Computed values

transition-state theory on r²SCAN+rVV10 predicts that the reaction C2H5S2* + H* → ethanedithiol at a full inhibitor layer of 1,2-ethanedithiol (bound by ethanedithiol + OH* → C2H5S2* + H2O; 3.3 per nm²) on amorphous HfO2 with 6.7 OH/nm² (1.19 nm² surface unit cell) (remark: this method missed its lab check on layers' densities and losses; one patch of a glass that a learned potential made; the loss may only thin the layer) has a log10(r_net / s⁻¹) per site at 150 °C, competing reactions neglected of -2.0, a log10(r_net / s⁻¹) per site at 250 °C, competing reactions neglected of 1.8, a log10(r_net / s⁻¹) per site at 350 °C, competing reactions neglected of 4.4 and a log10(r_net / s⁻¹) per site at 450 °C, competing reactions neglected of 6.3.